Simulation summary

When gaseous SiH2(OSiMe3) (name: dihydrido(trimethylsiloxo)silicon) is calculated with G0W0@ωB97X-D3(BJ)//ωB97X-D3(BJ) (remark: not checked against measurements), the binding energy of occupied level 13 counted down from the HOMO, degenerate levels counted once is 14.9 eV, the binding energy of occupied level 14 counted down from the HOMO, degenerate levels counted once is 15.6 eV, the binding energy of occupied level 15 counted down from the HOMO, degenerate levels counted once is 16.0 eV, the binding energy of occupied level 16 counted down from the HOMO, degenerate levels counted once is 18.5 eV, the binding energy of occupied level 17 counted down from the HOMO, degenerate levels counted once is 22.3 eV and the binding energy of occupied level 18 counted down from the HOMO, degenerate levels counted once is 23.1 eV. We ran G0W0@ωB97X-D3(BJ)//ωB97X-D3(BJ) on gaseous SiF2(NMe2) (name: (dimethylamido)difluorosilicon) (remark: not checked against measurements) and found that its binding energy of occupied level 13 counted down from the HOMO, degenerate levels counted once is 16.5 eV, its binding energy of occupied level 14 counted down from the HOMO, degenerate levels counted once is 17.3 eV, its binding energy of occupied level 15 counted down from the HOMO, degenerate levels counted once is 17.3 eV, its binding energy of occupied level 16 counted down from the HOMO, degenerate levels counted once is 18.9 eV, its binding energy of occupied level 17 counted down from the HOMO, degenerate levels counted once is 21.5 eV and its binding energy of occupied level 18 counted down from the HOMO, degenerate levels counted once is 23.6 eV. We ran G0W0@ωB97X-D3(BJ)//ωB97X-D3(BJ) on gaseous ReO2Cl2 (name: dichlorodioxorhenium) (remark: not checked against measurements) and found that its binding energy of occupied level 13 counted down from the HOMO, degenerate levels counted once is 15.2 eV, its binding energy of occupied level 14 counted down from the HOMO, degenerate levels counted once is 15.5 eV, its binding energy of occupied level 15 counted down from the HOMO, degenerate levels counted once is 15.9 eV, its binding energy of occupied level 16 counted down from the HOMO, degenerate levels counted once is 16.2 eV, its binding energy of occupied level 17 counted down from the HOMO, degenerate levels counted once is 25.8 eV and its binding energy of occupied level 18 counted down from the HOMO, degenerate levels counted once is 29.6 eV. When gaseous CFBrI (name: bromofluoroiodomethyl radical) is calculated with G0W0@ωB97X-D3(BJ)//ωB97X-D3(BJ) (remark: not checked against measurements), the binding energy of occupied level 13 counted down from the HOMO, degenerate levels counted once is 20.9 eV, the binding energy of occupied level 14 counted down from the HOMO, degenerate levels counted once is 23.0 eV, the binding energy of occupied level 15 counted down from the HOMO, degenerate levels counted once is 26.1 eV and the binding energy of occupied level 16 counted down from the HOMO, degenerate levels counted once is 39.0 eV. When gaseous c-C5F8 (name: octafluorocyclopentene) is calculated with G0W0@ωB97X-D3(BJ)//ωB97X-D3(BJ) (remark: not checked against measurements), the binding energy of occupied level 13 counted down from the HOMO, degenerate levels counted once is 20.5 eV, the binding energy of occupied level 14 counted down from the HOMO, degenerate levels counted once is 20.9 eV, the binding energy of occupied level 15 counted down from the HOMO, degenerate levels counted once is 21.4 eV, the binding energy of occupied level 16 counted down from the HOMO, degenerate levels counted once is 22.3 eV, the binding energy of occupied level 17 counted down from the HOMO, degenerate levels counted once is 22.7 eV and the binding energy of occupied level 18 counted down from the HOMO, degenerate levels counted once is 25.2 eV. We ran G0W0@ωB97X-D3(BJ)//ωB97X-D3(BJ) on gaseous CoClBr (name: bromochlorocobalt) (remark: not checked against measurements) and found that its binding energy of occupied level 13 counted down from the HOMO, degenerate levels counted once is 24.1 eV and its binding energy of occupied level 14 counted down from the HOMO, degenerate levels counted once is 24.9 eV. When gaseous Zr(OMe)3(OSiMe3) (name: trimethoxo(trimethylsiloxo)zirconium) is calculated with G0W0@ωB97X-D3(BJ)//ωB97X-D3(BJ) (remark: not checked against measurements), the binding energy of occupied level 13 counted down from the HOMO, degenerate levels counted once is 15.3 eV, the binding energy of occupied level 14 counted down from the HOMO, degenerate levels counted once is 15.9 eV, the binding energy of occupied level 15 counted down from the HOMO, degenerate levels counted once is 21.7 eV, the binding energy of occupied level 16 counted down from the HOMO, degenerate levels counted once is 21.8 eV, the binding energy of occupied level 17 counted down from the HOMO, degenerate levels counted once is 22.7 eV and the binding energy of occupied level 18 counted down from the HOMO, degenerate levels counted once is 28.3 eV. When gaseous NiHI (name: hydridoiodonickel) is calculated with G0W0@ωB97X-D3(BJ)//ωB97X-D3(BJ) (remark: not checked against measurements), the binding energy of occupied level 13 counted down from the HOMO, degenerate levels counted once is 20.8 eV. We ran G0W0@ωB97X-D3(BJ)//ωB97X-D3(BJ) on gaseous HfF4(thf) (name: tetrafluoro(tetrahydrofuran)hafnium) (remark: not checked against measurements) and found that its binding energy of occupied level 13 counted down from the HOMO, degenerate levels counted once is 16.4 eV, its binding energy of occupied level 14 counted down from the HOMO, degenerate levels counted once is 18.3 eV, its binding energy of occupied level 15 counted down from the HOMO, degenerate levels counted once is 18.3 eV, its binding energy of occupied level 16 counted down from the HOMO, degenerate levels counted once is 20.9 eV, its binding energy of occupied level 17 counted down from the HOMO, degenerate levels counted once is 20.9 eV and its binding energy of occupied level 18 counted down from the HOMO, degenerate levels counted once is 25.0 eV. We ran G0W0@ωB97X-D3(BJ)//ωB97X-D3(BJ) on gaseous CClBrI (name: bromochloroiodomethyl radical) (remark: not checked against measurements) and found that its binding energy of occupied level 13 counted down from the HOMO, degenerate levels counted once is 22.6 eV, its binding energy of occupied level 14 counted down from the HOMO, degenerate levels counted once is 25.3 eV and its binding energy of occupied level 15 counted down from the HOMO, degenerate levels counted once is 27.7 eV. When gaseous Hf(NMe2)2 (name: bis(dimethylamido)hafnium) is calculated with G0W0@ωB97X-D3(BJ)//ωB97X-D3(BJ) (remark: not checked against measurements), the binding energy of occupied level 13 counted down from the HOMO, degenerate levels counted once is 22.9 eV and the binding energy of occupied level 14 counted down from the HOMO, degenerate levels counted once is 27.2 eV. When gaseous ZrCpMe3 (name: (cyclopentadienyl)trimethylzirconium) is calculated with G0W0@ωB97X-D3(BJ)//ωB97X-D3(BJ) (remark: not checked against measurements), the binding energy of occupied level 13 counted down from the HOMO, degenerate levels counted once is 27.2 eV and the binding energy of occupied level 14 counted down from the HOMO, degenerate levels counted once is 36.1 eV. We ran G0W0@ωB97X-D3(BJ)//ωB97X-D3(BJ) on gaseous NHtBu (name: tert-butylaminyl radical) (remark: not checked against measurements) and found that its binding energy of occupied level 13 counted down from the HOMO, degenerate levels counted once is 24.4 eV, its binding energy of occupied level 14 counted down from the HOMO, degenerate levels counted once is 27.3 eV and its binding energy of occupied level 15 counted down from the HOMO, degenerate levels counted once is 28.1 eV. We ran G0W0@ωB97X-D3(BJ)//ωB97X-D3(BJ) on gaseous BF2(NH3) (name: amminedifluoroboron) (remark: not checked against measurements) and found that its binding energy of occupied level 13 counted down from the HOMO, degenerate levels counted once is 36.8 eV. We ran G0W0@ωB97X-D3(BJ)//ωB97X-D3(BJ) on gaseous Hf(EtCp)(NMe2)2 (name: bis(dimethylamido)(ethylcyclopentadienyl)hafnium) (remark: not checked against measurements) and found that its binding energy of occupied level 13 counted down from the HOMO, degenerate levels counted once is 14.5 eV, its binding energy of occupied level 14 counted down from the HOMO, degenerate levels counted once is 14.7 eV, its binding energy of occupied level 15 counted down from the HOMO, degenerate levels counted once is 15.1 eV, its binding energy of occupied level 16 counted down from the HOMO, degenerate levels counted once is 15.6 eV, its binding energy of occupied level 17 counted down from the HOMO, degenerate levels counted once is 16.7 eV and its binding energy of occupied level 18 counted down from the HOMO, degenerate levels counted once is 17.6 eV. When gaseous CrOCl2 (name: dichlorooxochromium) is calculated with G0W0@ωB97X-D3(BJ)//ωB97X-D3(BJ) (remark: not checked against measurements), the binding energy of occupied level 13 counted down from the HOMO, degenerate levels counted once is 15.3 eV, the binding energy of occupied level 14 counted down from the HOMO, degenerate levels counted once is 15.5 eV, the binding energy of occupied level 15 counted down from the HOMO, degenerate levels counted once is 25.1 eV, the binding energy of occupied level 16 counted down from the HOMO, degenerate levels counted once is 29.8 eV and the binding energy of occupied level 17 counted down from the HOMO, degenerate levels counted once is 30.5 eV. When gaseous Rh(CO)(PMe3) (name: carbonyl(trimethylphosphine)rhodium) is calculated with G0W0@ωB97X-D3(BJ)//ωB97X-D3(BJ) (remark: not checked against measurements), the binding energy of occupied level 13 counted down from the HOMO, degenerate levels counted once is 15.1 eV, the binding energy of occupied level 14 counted down from the HOMO, degenerate levels counted once is 15.3 eV, the binding energy of occupied level 15 counted down from the HOMO, degenerate levels counted once is 15.7 eV, the binding energy of occupied level 16 counted down from the HOMO, degenerate levels counted once is 18.1 eV, the binding energy of occupied level 17 counted down from the HOMO, degenerate levels counted once is 18.3 eV and the binding energy of occupied level 18 counted down from the HOMO, degenerate levels counted once is 22.9 eV. We ran G0W0@ωB97X-D3(BJ)//ωB97X-D3(BJ) on gaseous Ti(NMe2)2(OH)2 (name: bis(dimethylamido)dihydroxotitanium) (remark: not checked against measurements) and found that its binding energy of occupied level 13 counted down from the HOMO, degenerate levels counted once is 16.0 eV, its binding energy of occupied level 14 counted down from the HOMO, degenerate levels counted once is 19.8 eV, its binding energy of occupied level 15 counted down from the HOMO, degenerate levels counted once is 22.8 eV, its binding energy of occupied level 16 counted down from the HOMO, degenerate levels counted once is 27.0 eV and its binding energy of occupied level 17 counted down from the HOMO, degenerate levels counted once is 29.5 eV. We ran G0W0@ωB97X-D3(BJ)//ωB97X-D3(BJ) on gaseous Co(NMe2) (name: (dimethylamido)cobalt) (remark: not checked against measurements; a ground state's spin is unsure; spin-contaminated) and found that its binding energy of occupied level 13 counted down from the HOMO, degenerate levels counted once is 12.6 eV, its binding energy of occupied level 14 counted down from the HOMO, degenerate levels counted once is 13.3 eV, its binding energy of occupied level 15 counted down from the HOMO, degenerate levels counted once is 14.5 eV, its binding energy of occupied level 16 counted down from the HOMO, degenerate levels counted once is 14.9 eV, its binding energy of occupied level 17 counted down from the HOMO, degenerate levels counted once is 15.1 eV and its binding energy of occupied level 18 counted down from the HOMO, degenerate levels counted once is 15.4 eV. We ran G0W0@ωB97X-D3(BJ)//ωB97X-D3(BJ) on gaseous Ti(tBu)(OMe)3 (name: (tert-butyl)trimethoxotitanium) (remark: not checked against measurements) and found that its binding energy of occupied level 13 counted down from the HOMO, degenerate levels counted once is 15.4 eV, its binding energy of occupied level 14 counted down from the HOMO, degenerate levels counted once is 15.4 eV, its binding energy of occupied level 15 counted down from the HOMO, degenerate levels counted once is 15.6 eV, its binding energy of occupied level 16 counted down from the HOMO, degenerate levels counted once is 17.4 eV, its binding energy of occupied level 17 counted down from the HOMO, degenerate levels counted once is 21.8 eV and its binding energy of occupied level 18 counted down from the HOMO, degenerate levels counted once is 21.9 eV. We ran G0W0@ωB97X-D3(BJ)//ωB97X-D3(BJ) on gaseous Ir(CO)(N2) (name: carbonyl(dinitrogen)iridium) (remark: not checked against measurements) and found that its binding energy of occupied level 13 counted down from the HOMO, degenerate levels counted once is 34.7 eV and its binding energy of occupied level 14 counted down from the HOMO, degenerate levels counted once is 35.6 eV. When gaseous HfCp2F2 (name: bis(cyclopentadienyl)difluorohafnium) is calculated with G0W0@ωB97X-D3(BJ)//ωB97X-D3(BJ) (remark: not checked against measurements), the binding energy of occupied level 13 counted down from the HOMO, degenerate levels counted once is 14.1 eV, the binding energy of occupied level 14 counted down from the HOMO, degenerate levels counted once is 14.5 eV, the binding energy of occupied level 15 counted down from the HOMO, degenerate levels counted once is 17.9 eV, the binding energy of occupied level 16 counted down from the HOMO, degenerate levels counted once is 18.3 eV, the binding energy of occupied level 17 counted down from the HOMO, degenerate levels counted once is 22.9 eV and the binding energy of occupied level 18 counted down from the HOMO, degenerate levels counted once is 27.4 eV. We ran G0W0@ωB97X-D3(BJ)//ωB97X-D3(BJ) on gaseous CF2CFCF2 (name: pentafluoroallyl radical) (remark: not checked against measurements) and found that its binding energy of occupied level 13 counted down from the HOMO, degenerate levels counted once is 19.4 eV, its binding energy of occupied level 14 counted down from the HOMO, degenerate levels counted once is 20.0 eV, its binding energy of occupied level 15 counted down from the HOMO, degenerate levels counted once is 20.8 eV, its binding energy of occupied level 16 counted down from the HOMO, degenerate levels counted once is 21.0 eV, its binding energy of occupied level 17 counted down from the HOMO, degenerate levels counted once is 22.1 eV and its binding energy of occupied level 18 counted down from the HOMO, degenerate levels counted once is 23.8 eV. We ran G0W0@ωB97X-D3(BJ)//ωB97X-D3(BJ) on gaseous GeH3(NHtBu) (name: (tert-butylamino)germane) and found that its binding energy of occupied level 13 counted down from the HOMO, degenerate levels counted once is 17.9 eV and its binding energy of occupied level 14 counted down from the HOMO, degenerate levels counted once is 18.9 eV. We ran G0W0@ωB97X-D3(BJ)//ωB97X-D3(BJ) on gaseous PMe2(iPr) (name: isopropyldimethylphosphine) (remark: not checked against measurements) and found that its binding energy of occupied level 13 counted down from the HOMO, degenerate levels counted once is 22.3 eV, its binding energy of occupied level 14 counted down from the HOMO, degenerate levels counted once is 23.4 eV and its binding energy of occupied level 15 counted down from the HOMO, degenerate levels counted once is 25.1 eV. We ran G0W0@ωB97X-D3(BJ)//ωB97X-D3(BJ) on gaseous Me-amd (name: the neutral radical of the N,N'-dimethylacetamidinato ligand) (remark: not checked against measurements) and found that its binding energy of occupied level 13 counted down from the HOMO, degenerate levels counted once is 15.9 eV, its binding energy of occupied level 14 counted down from the HOMO, degenerate levels counted once is 15.9 eV, its binding energy of occupied level 15 counted down from the HOMO, degenerate levels counted once is 16.4 eV, its binding energy of occupied level 16 counted down from the HOMO, degenerate levels counted once is 17.3 eV, its binding energy of occupied level 17 counted down from the HOMO, degenerate levels counted once is 21.5 eV and its binding energy of occupied level 18 counted down from the HOMO, degenerate levels counted once is 22.5 eV. We ran G0W0@ωB97X-D3(BJ)//ωB97X-D3(BJ) on gaseous SiMe2(NHMe) (name: dimethyl(methylamido)silicon) (remark: not checked against measurements) and found that its binding energy of occupied level 13 counted down from the HOMO, degenerate levels counted once is 21.7 eV, its binding energy of occupied level 14 counted down from the HOMO, degenerate levels counted once is 22.1 eV, its binding energy of occupied level 15 counted down from the HOMO, degenerate levels counted once is 22.6 eV and its binding energy of occupied level 16 counted down from the HOMO, degenerate levels counted once is 27.2 eV. We ran G0W0@ωB97X-D3(BJ)//ωB97X-D3(BJ) on gaseous BMe2(OH2) (name: aquadimethylboron) (remark: not checked against measurements) and found that its binding energy of occupied level 13 counted down from the HOMO, degenerate levels counted once is 22.4 eV and its binding energy of occupied level 14 counted down from the HOMO, degenerate levels counted once is 34.4 eV. When gaseous AlCl(NHtBu) (name: (tert-butylamido)chloroaluminium) is calculated with G0W0@ωB97X-D3(BJ)//ωB97X-D3(BJ) (remark: not checked against measurements), the binding energy of occupied level 13 counted down from the HOMO, degenerate levels counted once is 15.6 eV, the binding energy of occupied level 14 counted down from the HOMO, degenerate levels counted once is 15.9 eV, the binding energy of occupied level 15 counted down from the HOMO, degenerate levels counted once is 16.3 eV, the binding energy of occupied level 16 counted down from the HOMO, degenerate levels counted once is 18.6 eV, the binding energy of occupied level 17 counted down from the HOMO, degenerate levels counted once is 22.6 eV and the binding energy of occupied level 18 counted down from the HOMO, degenerate levels counted once is 24.2 eV. We ran G0W0@ωB97X-D3(BJ)//ωB97X-D3(BJ) on gaseous Nb(NtBu)Br (name: bromo(tert-butylimido)niobium) (remark: not checked against measurements) and found that its binding energy of occupied level 13 counted down from the HOMO, degenerate levels counted once is 15.3 eV, its binding energy of occupied level 14 counted down from the HOMO, degenerate levels counted once is 17.6 eV, its binding energy of occupied level 15 counted down from the HOMO, degenerate levels counted once is 22.3 eV, its binding energy of occupied level 16 counted down from the HOMO, degenerate levels counted once is 22.6 eV, its binding energy of occupied level 17 counted down from the HOMO, degenerate levels counted once is 22.9 eV and its binding energy of occupied level 18 counted down from the HOMO, degenerate levels counted once is 26.6 eV. We ran G0W0@ωB97X-D3(BJ)//ωB97X-D3(BJ) on gaseous Rh(iPr-amd) (name: (N,N'-diisopropylacetamidinato)rhodium) (remark: not checked against measurements; a ground state's spin is unsure; spin-contaminated) and found that its binding energy of occupied level 13 counted down from the HOMO, degenerate levels counted once is 12.7 eV, its binding energy of occupied level 14 counted down from the HOMO, degenerate levels counted once is 13.5 eV, its binding energy of occupied level 15 counted down from the HOMO, degenerate levels counted once is 13.6 eV, its binding energy of occupied level 16 counted down from the HOMO, degenerate levels counted once is 14.1 eV, its binding energy of occupied level 17 counted down from the HOMO, degenerate levels counted once is 14.5 eV and its binding energy of occupied level 18 counted down from the HOMO, degenerate levels counted once is 15.1 eV. We ran G0W0@ωB97X-D3(BJ)//ωB97X-D3(BJ) on gaseous Mo(C2H4)(CO)2 (name: dicarbonyl(ethylene)molybdenum) (remark: not checked against measurements) and found that its binding energy of occupied level 13 counted down from the HOMO, degenerate levels counted once is 19.4 eV, its binding energy of occupied level 14 counted down from the HOMO, degenerate levels counted once is 23.9 eV and its binding energy of occupied level 15 counted down from the HOMO, degenerate levels counted once is 33.1 eV.